crystal & symmetry & method & result \\
\hline
MnTlCl₃ & No. 62 & r2SCAN+U+rVV10 & volume dependence of the magnetic moment, ∂ln m/∂ln V 0.01; modulus of hydrostatic compression 30.3 GPa \\
Ca₅TiSn₄B₁₀O₃₀ & No. 2 & DFT (r2SCAN) & number of electrons in occupied 3d states per Ti atom 1.9; Ti 3d-band center vs. VBM (occupied states) -3.28 eV; number of electrons in occupied 5s states per Sn atom 0.6; Sn 5s-band center vs. VBM (occupied states) -7.10 eV; number of electrons in occupied 5p states per Sn atom 0.9; Sn 5p-band center vs. VBM (occupied states) -4.62 eV \\
ZnSrO₂ & No. 62 & DFT (r2SCAN) & electron effective mass along b 0.31 m₀; electron effective mass along a 0.36 m₀; electron mass parallel to the c-axis 0.39 m₀ \\
Hg₂KCs₃H₈ & No. 164 & DFT (r2SCAN) & E_form -0.19 eV/atom \\
SnAg₂CaS₄ & No. 121 & r2SCAN+rVV10 & energy separation between the two highest valence bands 0.00 eV \\
Pu₃Ba₂O₈ & No. 12 & DFT (r2SCAN) & m_h* (∥ b) 1.2 m₀; effective mass of holes at 3° to the c-axis 13 m₀ \\
V₂ZrRaO₈ & No. 164 & DFT (r2SCAN) & in-plane (ab) hole effective mass 1.5 m₀ \\
SbTeCl & No. 186 & r2SCAN+rVV10 & E_form -0.56 eV/atom \\